First-principles data

Calculations on rutile TiO2 with 1 Zr for Ti in 8 formula units ((110) film at 0% biaxial strain, space group C2/m, the ideal rutile cell's axes a ≤ b) with PBEsol on r2SCAN+rVV10 geometries (remark: this method missed its lab check; for one orientation of the dopants) yield an ε_∞ along a of 6.83, a clamped-ion permittivity along the b axis of 6.83 and an ε^∞_cc of 8.14. With DFT (PBEsol), we obtain for La/Al co-doped SrTiO3 perovskite (1 La replacing Sr and 1 Al replacing Ti per 4 f.u.) (lowest in energy of the configurations sampled, (001) film biaxially strained by -1%, P2 structure, pseudocubic setting a ≤ b) (remark: the same calculation in PBEsol on the r2SCAN+rVV10 structure missed its lab check; for one orientation of the dopants) an ε_∞ along a of 5.64, a clamped-ion permittivity along the b axis of 5.78 and an ε^∞_cc of 5.70. Calculations on perovskite SrTiO3 ((110) film clamped to the lattice of BaSnO3, space group Cc, pseudocubic axes a ≤ b) with PBEsol on r2SCAN+rVV10 geometries (remark: this method missed its lab check) yield an ε_∞ along a of 5.46, a clamped-ion permittivity along the b axis of 5.46 and an ε^∞_cc of 5.09. Calculations on the perovskite compound BaZrO3 (I4/mcm, cell relaxed at zero pressure, pseudocubic frame with a ≤ b ≤ c) with PBEsol on r2SCAN+rVV10 geometries (remark: this method missed its lab check; its symmetry isn't settled) yield an ε_∞ along a of 4.93, a clamped-ion permittivity along the b axis of 4.93 and an ε^∞_cc of 4.95. Calculations on a (101) superlattice of rutile TiO2 and SiO2 (2 and 1 cation planes in turn, stress-free, space group P21/c, the ideal rutile cell's axes) with DFT (LDA) (remark: the same calculation in PBEsol on the r2SCAN+rVV10 structure missed its lab check) yield an ε_∞ along a of 5.76, a clamped-ion permittivity along the b axis of 5.98 and an ε^∞_cc of 6.75. Calculations on Al-doped anatase TiO2 with 4 Al substituting for Ti and 2 oxygen vacancies per 12 formula units (one special quasirandom structure, stress-free, space group P1, axes of the ideal anatase cell ordered a ≤ b) with PBEsol on r2SCAN+rVV10 geometries (remark: this method missed its lab check) yield an ε_∞ along a of 4.84, a clamped-ion permittivity along the b axis of 4.52 and an ε^∞_cc of 4.82. With PBEsol on r2SCAN+rVV10 geometries, we obtain for Be-doped rock-salt MgO (2 Be replacing Mg in 16 formula units) (single quasirandom P1 structure, (111) thin film at a biaxial misfit strain of -1%, pseudocubic lattice parameters a ≤ b ≤ c) (remark: this method missed its lab check) an ε_∞ along a of 3.17, a clamped-ion permittivity along the b axis of 3.17 and an ε^∞_cc of 3.19. Calculations on Zr-substituted perovskite BaTiO3 (5 Zr on Ti sites per 8 formula units) (single SQS, zero stress, space group Pm, pseudocubic axes a ≤ b ≤ c) with DFT (LDA) (remark: the same calculation in PBEsol on the r2SCAN+rVV10 structure missed its lab check; functionals give different space groups) yield an ε_∞ along a of 5.38, a clamped-ion permittivity along the b axis of 5.21 and an ε^∞_cc of 5.21. Calculations on TiO2:Al,Ta (rutile, 1 Al_Ti + 1 Ta_Ti in 8 f.u.) (most stable configuration found, (110)-oriented film, -2% in-plane biaxial strain, Cm symmetry, axes of the ideal rutile cell, a ≤ b) with DFT (PBEsol) (remark: the same calculation in PBEsol on the r2SCAN+rVV10 structure missed its lab check; for one orientation of the dopants) yield an ε_∞ along a of 6.16, a clamped-ion permittivity along the b axis of 6.16 and an ε^∞_cc of 7.24. Calculations on Sr-doped rock-salt MgO (4 Sr replacing Mg in 16 formula units) (one quasirandom supercell, relaxed to zero stress, Cm, pseudocubic axes chosen so that a ≤ b ≤ c) with DFT (LDA) (remark: the same calculation in PBEsol on the r2SCAN+rVV10 structure missed its lab check) yield an ε_∞ along a of 3.53, a clamped-ion permittivity along the b axis of 3.53 and an ε^∞_cc of 3.58. With DFT (LDA), we obtain for rutile TiO2 ((001) film clamped to the lattice of RuO2, space group P42/mnm, the ideal rutile cell's axes a ≤ b) (remark: the same calculation in PBEsol on the r2SCAN+rVV10 structure missed its lab check) an ε_∞ along a of 7.70, a clamped-ion permittivity along the b axis of 7.70 and an ε^∞_cc of 8.69. Calculations on a superlattice of alternating rutile TiO2 and ZrO2 layers in the (101) orientation (layer thicknesses of 2 and 1 cation planes, stress-free P21/c structure, axes labeled as in ideal rutile) with DFT (LDA) (remark: the same calculation in PBEsol on the r2SCAN+rVV10 structure missed its lab check; the rutile cell can't hold a distortion that may lower it) yield an ε_∞ along a of 6.35, a clamped-ion permittivity along the b axis of 6.51 and an ε^∞_cc of 7.34. Calculations on perovskite SrTiO3 ((001) film at +2% biaxial strain, space group Ima2, pseudocubic axes a ≤ b) with PBEsol on r2SCAN+rVV10 geometries (remark: this method missed its lab check) yield an ε_∞ along a of 5.69, a clamped-ion permittivity along the b axis of 5.69 and an ε^∞_cc of 6.10. With DFT (LDA), we obtain for rutile TiO2 ((101) film at -0.5% biaxial strain, space group P21/c, the ideal rutile cell's axes) (remark: the same calculation in PBEsol on the r2SCAN+rVV10 structure missed its lab check) an ε_∞ along a of 7.48, a clamped-ion permittivity along the b axis of 7.46 and an ε^∞_cc of 8.84. Calculations on the layered Ruddlesden-Popper perovskite Ca2ZrO4 (stress-free, space group Pbca, the ideal Ruddlesden-Popper cell's axes a ≤ b) with PBEsol on r2SCAN+rVV10 geometries (remark: this method missed its lab check) yield an ε_∞ along a of 4.21, a clamped-ion permittivity along the b axis of 4.21 and an ε^∞_cc of 4.10. Calculations on an anatase TiO2 supercell of 8 formula units with 2 Al and 2 Sb substituting for Ti (lowest in energy of the arrangements tried, relaxed to σ_ij = 0, C2/m space group, indexed on the ideal anatase cell with a ≤ b) with DFT (PBEsol) (remark: the same calculation in PBEsol on the r2SCAN+rVV10 structure missed its lab check) yield an ε_∞ along a of 5.22, a clamped-ion permittivity along the b axis of 5.11 and an ε^∞_cc of 4.90. Calculations on an anatase cell of 8 TiO2 units with 1 of its titanium atoms replaced by hafnium ((001) film at +2% biaxial strain, space group P2, the ideal anatase cell's axes a ≤ b) with DFT (LDA) (remark: the same calculation in PBEsol on the r2SCAN+rVV10 structure missed its lab check) yield an ε_∞ along a of 6.49, a clamped-ion permittivity along the b axis of 6.49 and an ε^∞_cc of 6.02. With PBEsol on r2SCAN+rVV10 geometries, we obtain for rutile TiO2 ((101) film strained 50% of the way to the lattice of SnO2, space group P1, the ideal rutile cell's axes) (remark: this method missed its lab check; its symmetry isn't settled) an ε_∞ along a of 6.93, a clamped-ion permittivity along the b axis of 6.94 and an ε^∞_cc of 8.68. With DFT (LDA), we obtain for Sn-substituted perovskite SrTiO3 (2 Sn on Ti sites per 8 formula units) (one quasi-random cell, stress-free, space group Cmc21, pseudocubic axes a ≤ b ≤ c) (remark: the same calculation in PBEsol on the r2SCAN+rVV10 structure missed its lab check) an ε_∞ along a of 5.58, a clamped-ion permittivity along the b axis of 5.58 and an ε^∞_cc of 5.58.